Calculated properties

When HfMnRhRu (P-42m) is calculated with DFT (PBEsol), the average volume per atom is 15.0 Å3/atom.
When ScMnSnN (P6̄m2, no. 187) is calculated with MACE-MPA-0 (machine-learned potential), the E_form is -0.70 eV/atom.
When chalcopyrite ZnGeP₂ (uniaxial strain ∥ [110]: +1%) is calculated with r2SCAN meta-GGA, the calculated VBM–CBM gap is 1.43 eV. Experiment gives unstrained ZnGeP2 (I-42d) a band gap of 2.2 eV.
When Pb₃Cd₂Se₂Te₃ (Immm, no. 71) is calculated with HSE06 hybrid DFT, the calculated smallest direct gap is 1.567 eV.